Simulation summary

- AgBiCoIn (space group Pmn2_1), -2.25% uniaxial deformation along [100]: r2SCAN meta-GGA longest In bond length in the first coordination shell 2.829 Å, average lateral strain 0.993 %
- Al3InSTe5 (space group Cm), at 3 GPa: r2SCAN+rVV10 longest In bond length in the first coordination shell 2.897 Å, relative volume variation -9.390 %